When Cu_In point defect close to the interface of amorphous HfO2 on amorphous In3GaZn2O8 (a-In3GaZn2O8 side, 0.6 Å from interface 2, site with 6 O nearest neighbors) is calculated with HSE06 hybrid DFT (remark: one site in one model; this method missed its lab check), the isotropic Cu-63 hyperfine coupling of the atom with the most spin (charge state -1) is -340.7 MHz.